Calculated properties

PBE+D3(BJ) gives GaB2N2As (space group Cm) (remark: doubtful: the gap is so narrow that the bands may be inverted) a mean electron effective mass of 0.35 m_e.
GGA-PBEsol predicts that CoNiGeSi (space group Pmc21) has a density of states within about 0.2 eV of the Fermi level of 0.362 states/eV per atom.
PET-OMat-S+D3(BJ) (machine-learned potential) gives a (11-20) slab of 2H-gallium monophosphide (5.7 Å film) a surface energy of 0.97 J/m2. In the lab, GaP (zinc-blende, F-43m) shows a surface energy of 1.9 J/m² ((110) face).
GGA-PBEsol gives TaNbP2 (space group #44) a formation energy of -1.07 eV/atom.
DFT-LDA gives an In dopant on an Al site (In_{Al}) in PtCuAl4 (space group #97) (1 in 16) a density of states within about 0.4 eV of the Fermi level of 0.357 states/eV per atom.
DFT-LDA gives a neutral Zr antisite on the Ti site (Zr_{Ti}) in ZrTiN2 (space group #166) (28-atom cell) a mean outward shift of the defect site's first shell of neighbours of 0.060 Å and a largest shift of a host atom of 0.061 Å.
PET-OMat-S (machine-learned potential) predicts that LiTi2S4 (space group Fd-3m) has a volume of 18.7 Å³/atom.
GGA-PBEsol predicts that a neutral Pd interstitial (Pd_{i}) in PtPdSi2 (space group #11) (under -3% of biaxial strain in the (010) plane (on the ordered crystal's own axes), 32-atom cell) has a density of states within about 0.4 eV of the Fermi level of 0.221 states/eV per atom.
MACE-MPA-0 (machine-learned potential) gives a (100) slab of iridium(IV) oxide (space group #136) (11.4 Å film) a surface energy of 1.75 J/m2.
PBE+D3(BJ) predicts that a neutral Ti interstitial (Ti_{i}) in 1T-titanium disulphide (27-atom cell, Ti-rich) has a formation energy of -2.96 eV.
r²SCAN predicts that Pt2Mo-type VNi2 (space group #71) has a density of states within about 0.2 eV of the Fermi level of 0.813 states/eV per atom and a mean Fermi velocity of 3.653 10⁵ m/s.
DFT-LDA predicts that Hg substituting for Al in LaYAl2O6 (space group Imm2) (1 in 8) has a net spin moment of the cell of 1 μB and a largest spin moment on one atom of 0.178 μB.
r²SCAN predicts that MgZn2CdO4 (space group #6) has a density of 5.332 g/cm³, a mean distance to the nearest neighbour of 1.992 Å, a lattice constant a of 5.364 Å, a lattice constant b of 3.314 Å, a lattice constant c of 5.808 Å and a β of the conventional cell of 90.72 °.
SevenNet-0 (machine-learned potential) predicts that a neutral vacancy on the O sublattice (V_{O}) (next to 1 Cd and 3 Rh) in ZnCdRh4O8 (space group #216) (28-atom cell, from the pure elements) has a formation energy of 2.62 eV.
PBE+D3(BJ) predicts that a sheet of alpha-platinic oxide (space group #186) (4 layers) has a computed smallest direct gap of 1.922 eV.
DFT-LDA gives a neutral vacancy on the Pb sublattice (V_{Pb}) (next to 4 Ge) in PbSiGe2 (space group #156) (32-atom cell, from the pure elements) a formation energy of 0.56 eV.
SevenNet-0 (machine-learned potential) gives a (100) slab of β-tin-type indium monoantimonide (8.7 Å film) a surface energy of 0.22 J/m2.
r2SCAN+rVV10 gives the (11-20) surface of PtNiAl3 (space group P3m1) (8.3 Å film) a work function of 4.82 eV.
DFT-LDA predicts that Sb3As (space group R3m) has a volume of 27.0 Å³/atom.
GGA-PBE gives Ti2PBr (space group #187) a computed band gap of 0.00 eV.
rev-vdW-DF2 gives a neutral vacancy on the N sublattice (V_{N}) (site 1 of 4) in AlB3N4 (space group #6) (32-atom cell) a mean outward shift of the defect site's first shell of neighbours of 0.124 Å and a largest shift of a host atom of 0.357 Å.
vdW-DF-C09 predicts that a Ge dopant on an Al site (Ge_{Al}) in In2AlP3 (space group #164) (1 in 4) has a density of states within about 0.4 eV of the Fermi level of 0.407 states/eV per atom.
PBE+D3(BJ) predicts that ZrSnS2Se2 (space group #6) has a lattice constant a of 5.927 Å, a lattice constant b of 3.692 Å, a lattice constant c of 6.556 Å, a density of 5.001 g/cm³, a mean distance to the nearest neighbour of 2.581 Å and a β of the conventional cell of 91.47 °.
PW91 gives a (100) film of Sc3In2N5 (about 9 Å thick ({211} on the underlying cubic axes), with Al for the outermost Sc) a computed smallest direct gap of 0.285 eV.
GGA-PBEsol gives a (001) slab of dicalcium cuprate (space group #71) (18.1 Å film) a mean distance to the nearest neighbour of 2.046 Å, a distance between the film's outermost nuclei of 15.89 Å and a shortest distance between two atoms of 1.890 Å.
SevenNet-l3i5 (machine-learned potential) gives the (001) surface of C49 TiSi2 (space group Cmcm) (7.2 Å film) a surface energy of 1.82 J/m2.
WC predicts that In8TeSeS6 (space group #8) has a mean electron effective mass of 0.43 m_e.
PET-OMat-S (machine-learned potential) predicts that AlBNP (space group #8) has a formation energy of -0.39 eV/atom.
DFT-LDA gives a (0001) slab of corundum-type indium sesquioxide (space group #167) (4.8 Å film) a computed smallest direct gap of 1.329 eV. Experiment gives bulk In2O3 (bixbyite, Ia-3) a band gap of 2.93 eV.
GGA-PBEsol predicts that a (11-20) slab of rhombohedral LaCuO3 (11.0 Å film) has a computed band gap of 0.00 eV.
MACE-MPA-0 (machine-learned potential) predicts that a (001) slab of scheelite-type hafnium germanate (7.8 Å film) has a surface energy of 0.89 J/m2.
GGA-PBEsol predicts that a (001) slab of CrCo2 (space group #139) (10.3 Å film) (remark: doubtful) has a surface energy of 3.06 J/m2.